First-principles data

crystal & system & functional & remark & result \\
\hline
gas-phase reaction Al(CH3CH(CH3)O)(CH3)2 + Si(OCH3)(OSiH3)3 → Al(CH3O)(CH3)2 + Si(OSiH3)3(OCH(CH3)2) & second reactant: a molecular model of a methoxy group; surface modeled: silica & collision-limit rate theory on PBE0-D3(BJ)//ωB97X-D3(BJ) & not checked against measurements; no saddle was found, and the real rate may be far lower; the pair has a much lower bound form, so the molecule may stay on the site instead & log10 of the upper-bound bimolecular rate constant in cm³/(molecule·s) at 100 °C (high-pressure limit) -10.3; log10 of the upper-bound bimolecular rate constant in cm³/(molecule·s) at 200 °C (high-pressure limit) -10.3; log10 of the upper-bound bimolecular rate constant in cm³/(molecule·s) at 300 °C (high-pressure limit) -10.3; log10 of the upper-bound bimolecular rate constant in cm³/(molecule·s) at 400 °C (high-pressure limit) -10.3 \\
amorphous Ga-Zn oxide (Ga:Zn = 1:2) & Zn atom (with a share of the trapped electrons; neighbours O at 1.99, 2.04 and 2.06 Å; nearest metal Ga at 2.57 Å; 1.63 Å from the defect) at an O vacancy (charge 0; the missing O was bonded to 1 Ga and 2 Zn; nearest metals Ga at 1.5 Å, Zn at 1.6 Å, Zn at 2.0 Å, Ga at 3.1 Å and Zn at 3.6 Å) & r2SCAN & such values missed their lab check; a learned potential made the glass; the sign means little, as η is near 1 & QCC C_Q for Zn-67 -8.5 MHz; asymmetry parameter η of the electric field gradient tensor 0.95 \\
clean CoSi2(111) terminated by a Si-Co-Si trilayer & reaction HfCl4 → HfCl3* + Cl*, cell footprint 1.10 nm², gas pressure set to 10 Pa & transition-state theory on rev-vdW-DF2//r²SCAN+rVV10 & this method missed its lab check on sticking probabilities; a higher saddle may lie on the way; an unconfirmed saddle; the product can fall back, so it assumes a further step that takes 1 s; with estimated vibrations & log10 of the site-normalised net rate (s⁻¹) at 150 °C, parallel reactions not considered -2.6; log10 of the site-normalised net rate (s⁻¹) at 250 °C, parallel reactions not considered -4.6; log10 of the site-normalised net rate (s⁻¹) at 350 °C, parallel reactions not considered -6.0; log10 of the site-normalised net rate (s⁻¹) at 450 °C, parallel reactions not considered -6.9 \\
the gas-phase reaction YCl2(hmds) → YCl2 + hmds & hmds: bis(trimethylsilyl)amido & ωB97M(2)//PBE0-D3(BJ) & not checked against measurements & bond dissociation enthalpy (BDE) at 298 K 501.6 kJ mol⁻¹ \\
wurtzite AlN with Y on 50% of the cation sites & stress-free, one quasi-random Al24Y24N48 cell, single domain & r²SCAN+rVV10 & not checked against measurements & piezoelectric modulus e33 2.64 C/m2; piezoelectric modulus e31 -0.77 C/m2; piezoelectric modulus e15 -0.28 C/m2; effective piezoelectric stress coefficient e31,f of a clamped film -2.51 C/m2 \\
interstitial H at the Σ3 (112)[1-10] STGB in CsCl-structured NiAl & solute coverage of 1.24 nm⁻² & r2SCAN & - & minimum H–Ni separation 1.57 angstrom; extra boundary-normal displacement of the grains compared with the clean boundary (positive = expansion) 0.01 angstrom \\
vacancy of Pd in free-standing monolayer PdSe2 (pentagonal) & - & rev-vdW-DF2 & - & stable charge state at midgap Fermi level 0.00 e \\
entrance complex for the MoO2F + SiH3F abstraction channel of the gas-phase MoO2F2 + SiH3 reaction & doublet spin state & PW6B95-D3(BJ)//ωB97X-D3(BJ) & not checked against measurements & H(298 K) − ΣH(free reactants, 298 K) -24.2 kJ mol⁻¹ \\
one Na atom on free-standing pristine monolayer 1H-MoS2 & - & r²SCAN+rVV10 & not checked against measurements & permeation barrier across the sheet, referenced to the landing site 8.12 eV \\
Zr-alloyed polar Pca2₁ HfO2 with Zr on 25% of cation sites & fully relaxed, single Hf24Zr8O64 SQS & r2SCAN & not checked against measurements & mean optical dielectric constant 4.79 \\
the gas-phase reaction SiCl2(OH)2 → SiCl(OH)2 + Cl & - & ωB97M-V//PBE0-D3(BJ) & - & bond dissociation enthalpy (BDE) at 298 K 487.4 kJ mol⁻¹; ΔG_rxn at 298 K and 1 bar 444 kJ mol⁻¹; ΔG_rxn at 500 K and 1 bar 414 kJ mol⁻¹; ΔG_rxn at 700 K and 1 bar 385 kJ mol⁻¹ \\
gaseous RhBr4 & name: rhodium tetrabromide & PBE0-D3(BJ)//ωB97X-D3(BJ) & - & ΔE_elec (quartet − doublet) 0.52 eV \\
amorphous indium gallium zinc oxide with an atomic ratio of In:Ga:Zn = 1:2:1 & O atom (bonded to 2 Ga and 1 Zn; 3.64 Å from the defect) at interstitial H (charge +1; as a hydroxyl; nearest metals Ga at 2.4 Å, Ga at 2.4 Å, Zn at 2.4 Å, Ga at 2.7 Å and Zn at 2.8 Å) & HSE06 on r²SCAN geometries & such values missed their lab check; a learned potential made the glass & nuclear quadrupole coupling constant C_Q of ¹⁷O 6.24 MHz \\
clean (010)-oriented NiSi surface (Pnma convention, b shorter than a and c) & O atom (bonded to Ru, and to Ni of the surface) of intact adsorbed RuO4, surface coverage 0.89 nm⁻² & r²SCAN+rVV10 & the thin slab distorts; the surface is metastable, as it has a lower form; partly dissociated, with a bond stretched by over 18%; at best metastable, as a reacted form is lower & bonded O–Ru distance 1.79 angstrom; bond length between adsorbate O and surface Ni 1.84 angstrom; height above the topmost non-hydrogen atom of the adsorbate-free surface 1.8 angstrom \\
Σ17(334) symmetric grain boundary with a [1-10] tilt axis in FCC Cu & - & PBEsol + Landauer transport & the same calculation in r2SCAN missed its lab check; a lower structure may exist; may depend on the cell's size & AR 0.112 fΩ m²; R̄ 11.1 %; conductance per area from the Landauer formula 0.9908 ×10¹⁵ S/m² \\
gas-phase dissociative electron attachment e⁻ + MeOCH2CH2OMe → CH3OCHCH2OCH3⁻ (as loosely held pieces) + H & parent molecule: 1,2-dimethoxyethane & B2GP-PLYP-D3(BJ)//ωB97X-D3(BJ) & not checked against measurements & 0 K thermochemical limit for the reaction 2.62 eV \\
12.5 cation% Si-substituted m-phase HfO2 (P21/c) with sequential dopant filling of contiguous cation layers stacked along the a direction of the polar phase & Hf28Si4O64 supercell, zero stress & LDA & not checked against measurements & shortest pseudocubic lattice parameter 5.029 angstrom; length of the middle pseudocubic axis 5.058 angstrom; longest pseudocubic lattice parameter 5.226 angstrom \\
wurtzite GaN with Sr on 25% of the cation sites and Hf on 25% of the cation sites & stress-free, one quasi-random Ga24Sr12Hf12N48 cell, single domain & LDA & the same calculation in r2SCAN+rVV10 missed its lab check; uncertain, as one strain is very soft & d33 22.0 pm/V; d31 -8.2 pm/V; d15 -5.7 pm/V \\
amorphous InGaZnO4 & O atom (bonded to 2 In and 1 Zn; to 3 In and 1 Zn without the defect; 2.26 Å from the defect) at interstitial H (charge -1; as a hydroxyl; nearest metals Ga at 2.7 Å, In at 2.8 Å, In at 2.8 Å, Zn at 2.9 Å and In at 2.9 Å) & HSE06 on r²SCAN geometries & such values missed their lab check; a learned potential made the glass; it may ionize in a larger cell; metals trap two of the electrons, and in HSE06 such forms are almost never as stable as charge +1 & nuclear quadrupole coupling constant C_Q of ¹⁷O 4.71 MHz \\
reaction Ru(acac)2(CO)2(g) + SiH4(g) → RuSi(s) + 2 CH3CHO(g) + 2 C2H4(g) + 4 CO(g) + H2(g) & acac: acetylacetonate & rev-vdW-DF2 & this method missed its lab check, putting depositions too far uphill & reaction energy from total electronic energies 5.01 eV; reaction free energy at 200 °C with each gas at 1 bar -0.69 eV; reaction free energy at 300 °C with each gas at 1 bar -1.78 eV; reaction free energy at 400 °C with each gas at 1 bar -2.86 eV \\
the reaction [NiCl2]2(g) + 4 SiH2Cl2(g) → Ni2Si(s) + 3 SiCl4(g) + 4 H2(g) & - & ωB97M(2) with measured sublimation enthalpies and rev-vdW-DF2's formation energy of the solid & the same calculation in ωB97M-V missed its lab check & 298 K reaction enthalpy -5.70 eV \\
gaseous GaMe2(OtBu) & name: (tert-butoxo)dimethylgallium & binary-encounter-Bethe (BEB) theory on Hartree-Fock orbitals with an ωB97M-V threshold & not checked against measurements & Maxwellian EII rate coefficient at kT_e = 2 eV 3.3e-16 m³/s; Maxwellian EII rate coefficient at kT_e = 3 eV 3e-15 m³/s; Maxwellian EII rate coefficient at kT_e = 5 eV 2.2e-14 m³/s; Maxwellian EII rate coefficient at kT_e = 10 eV 1.3e-13 m³/s \\
clean Ir(111) & N atom (bonded to 2 H and N, and to Ir of the surface; one of 2 alike) of intact adsorbed N2H4, surface coverage 0.98 nm⁻² & r²SCAN on r²SCAN+rVV10 geometries & - & Q_Bader of N (ground state) -0.79 e; QTAIM charge of N in the presence of the core hole, including the hole's charge -1.00 e; adsorbate Bader electron gain in the core-hole state (overstates charge transfer) 0.70 \\
interstitial H in amorphous In-Ga-Zn oxide (In:Ga:Zn = 1:4:1) & charge +1, as a hydroxyl whose O is bonded to In at 2.16 Å, In at 2.45 Å, with the next O 2.42 Å from H & r2SCAN & a learned potential made the glass; this method's wavenumbers just missed their lab check & harmonic O–H stretch wavenumber 3676 cm⁻¹; d_O-H 0.970 angstrom; Bader charge on H 0.58 e \\